## perovskite-type BaZrO3, (110) film at +2% biaxial strain, space group Ibam
HSE06 on r2SCAN+rVV10 geometries results
remark: not checked against measurements
theoretical band gap E_g: 4.52 eV